{"compound": "H-terminated Si(110) (apart from the reaction site)", "system": "those unreacted Si-H bonds that were held in place (9 per cell) around the step SiH3CH3(g) → SiH2CH3* + H* (at two bonded surface atoms (bare Si and bare Si)), 1.3 nm² cell", "method": "finite-field PBEsol", "remark": "not checked against measurements; each bond is taken as a local mode", "summed infrared intensity of their stretches (before the step, field normal to the surface) [km/mol]": 67}
{"compound": "(101)-oriented alpha-cristobalite SiO2 with 4.9 Q3 Si-OH surface sites per nm²", "system": "those unreacted O-H bonds that were held in place (5 per cell) around the step O-H* + SiH3(NiPr2) → O-SiH3* + HNiPr2, 1.6 nm² cell", "method": "finite-field PBEsol", "remark": "not checked against measurements; another conformer than in r2SCAN+rVV10; each bond is taken as a local mode", "summed infrared intensity of their stretches (before the step, field normal to the surface) [km/mol]": 35}